Computed values

When Sc5Se5S3(001) surface [P21, monoclinic] is calculated with r2SCAN meta-GGA (remark: on (001), with the saddle 0.51 eV below the gas), the r2SCAN E_act for surface dissociation of H2O (gas-phase initial state) is 0.00 eV.
When MoNi20Zn2B6(111) surface [Fm-3m, cubic] is calculated with r2SCAN meta-GGA (remark: on (111), next to Ni), the r2SCAN E_act for surface dissociation of H2O (gas-phase initial state) is 0.06 eV, the energy barrier for H2O dissociation from the molecularly adsorbed state (r²SCAN) is 0.80 eV, the r2SCAN transition-state energy for H2O dissociation is 0.06 eV and the H2O dissociated-state energy with the fragments next to each other (r2SCAN meta-GGA) is -1.00 eV.
When the (010) surface of LuPtB3 [Cmcm] is calculated with r2SCAN meta-GGA (remark: on (010), O nearest to B, H to Pt), the r2SCAN E_act for surface dissociation of H2O (gas-phase initial state) is 0.21 eV.
When Li6Nb7O14(0001) surface [P63/m, hexagonal] is calculated with r2SCAN meta-GGA (remark: on (0001), with the saddle 0.81 eV below the gas), the r2SCAN E_act for surface dissociation of H2O (gas-phase initial state) is 0.00 eV.
We ran r2SCAN meta-GGA on L12 Ni3Ge(100) surface (remark: on the Ni side of (100), with the saddle 0.24 eV below the gas) and found that its r2SCAN E_act for surface dissociation of H2O (gas-phase initial state) is 0.00 eV.
We ran r2SCAN meta-GGA on Ni7Ge3(010) surface [Cmmm, orthorhombic] (remark: on (010), next to Ni) and found that its r2SCAN E_act for surface dissociation of H2O (gas-phase initial state) is 0.75 eV, its energy barrier for H2O dissociation from the molecularly adsorbed state (r²SCAN) is 1.24 eV and its r2SCAN transition-state energy for H2O dissociation is 0.75 eV.
We ran r2SCAN meta-GGA on Zr9Sn4N6(0001) surface [R-3m, rhombohedral] (remark: on (0001), next to Sn) and found that its r2SCAN E_act for surface dissociation of H2O (gas-phase initial state) is 0.75 eV, its energy barrier for H2O dissociation from the molecularly adsorbed state (r²SCAN) is 0.86 eV, its r2SCAN transition-state energy for H2O dissociation is 0.75 eV and its H2O dissociated-state energy with the fragments next to each other (r2SCAN meta-GGA) is 0.09 eV.
We ran r2SCAN meta-GGA on Ta9Nb3In5C8(010) surface [Pmm2, orthorhombic] (remark: on (010), next to In) and found that its r2SCAN E_act for surface dissociation of H2O (gas-phase initial state) is 0.59 eV, its energy barrier for H2O dissociation from the molecularly adsorbed state (r²SCAN) is 0.87 eV, its r2SCAN transition-state energy for H2O dissociation is 0.59 eV and its H2O dissociated-state energy with the fragments next to each other (r2SCAN meta-GGA) is -0.42 eV.
We ran r2SCAN meta-GGA on Ni3Be2(001) surface [I4/mmm, tetragonal] (remark: on (001), nearest to Ni) and found that its r2SCAN E_act for surface dissociation of H2O (gas-phase initial state) is 0.00 eV, its energy barrier for H2O dissociation from the molecularly adsorbed state (r²SCAN) is 0.61 eV, its r2SCAN transition-state energy for H2O dissociation is 0 eV and its H2O dissociated-state energy with the fragments next to each other (r2SCAN meta-GGA) is -1.19 eV.
We ran r2SCAN meta-GGA on Ta3W2Au2(001) surface [I4/mmm, tetragonal] (remark: on (001), next to Au) and found that its r2SCAN E_act for surface dissociation of H2O (gas-phase initial state) is 0.95 eV, its energy barrier for H2O dissociation from the molecularly adsorbed state (r²SCAN) is 1.20 eV, its r2SCAN transition-state energy for H2O dissociation is 0.95 eV and its H2O dissociated-state energy with the fragments next to each other (r2SCAN meta-GGA) is 0.40 eV.
When the (10-10) surface of NaPt2Cu3 [P6/mmm] is calculated with r2SCAN meta-GGA (remark: on the NaCu side of (10−10), with the saddle 0.29 eV below the gas), the r2SCAN E_act for surface dissociation of H2O (gas-phase initial state) is 0.00 eV.
We ran r2SCAN meta-GGA on the (110) surface of Ir4Zn3Ga [Im-3m] (remark: on the IrZn side of (110), next to Ir) and found that its r2SCAN E_act for surface dissociation of H2O (gas-phase initial state) is 0.23 eV, its energy barrier for H2O dissociation from the molecularly adsorbed state (r²SCAN) is 0.57 eV and its r2SCAN transition-state energy for H2O dissociation is 0.23 eV.
When Zr16N17(0001) surface [R-3m, rhombohedral] is calculated with r2SCAN meta-GGA (remark: on (0001), O next to Zr, H to N), the r2SCAN E_act for surface dissociation of H2O (gas-phase initial state) is 0.43 eV, the energy barrier for H2O dissociation from the molecularly adsorbed state (r²SCAN) is 0.77 eV and the r2SCAN transition-state energy for H2O dissociation is 0.43 eV.
When Nb2CBi(0001) surface [P-3m1, trigonal] is calculated with r2SCAN meta-GGA (remark: on (0001), next to Bi), the r2SCAN E_act for surface dissociation of H2O (gas-phase initial state) is 2.89 eV, the energy barrier for H2O dissociation from the molecularly adsorbed state (r²SCAN) is 3.00 eV, the r2SCAN transition-state energy for H2O dissociation is 2.89 eV and the H2O dissociated-state energy with the fragments next to each other (r2SCAN meta-GGA) is 1.87 eV.
When Pt4Cu2ZnAl(112) surface [P4/mmm, tetragonal] is calculated with r2SCAN meta-GGA (remark: on (112), with the saddle 0.26 eV below the gas), the r2SCAN E_act for surface dissociation of H2O (gas-phase initial state) is 0.00 eV.
We ran r2SCAN meta-GGA on Ge12Sb(001) surface [C2/m, monoclinic] (remark: on (001), O next to Ge, H to Sb) and found that its r2SCAN E_act for surface dissociation of H2O (gas-phase initial state) is 0.02 eV, its energy barrier for H2O dissociation from the molecularly adsorbed state (r²SCAN) is 0.70 eV, its r2SCAN transition-state energy for H2O dissociation is 0.02 eV and its H2O dissociated-state energy with the fragments next to each other (r2SCAN meta-GGA) is -0.58 eV.